DFT results

ZnMe2 adsorbed on TiN(111), with a full layer of NH in the places of the next N, coverage 1.08 per nm², intact | r2SCAN+rVV10 (remark: an idealized termination) | shortest nonbonded Zn···H distance between adsorbate Zn and surface H 2.64 angstrom
ZnMe2 adsorbed on Si(100)-(2×1), with one H on each dimer atom, coverage 0.85 per nm², intact | r2SCAN+rVV10 (remark: at best metastable, as a reacted form is lower in r2SCAN+rVV10) | shortest nonbonded Zn···H distance between adsorbate Zn and surface H 2.44 angstrom